Calculated properties

## VP2O7 (P-1)
DFT (r2SCAN) results
E_form: -2.43 eV atom⁻¹

## orthorhombic CsSc₂Zr₂N₅ (#65)
DFT (r2SCAN) results
E_form: -1.57 eV atom⁻¹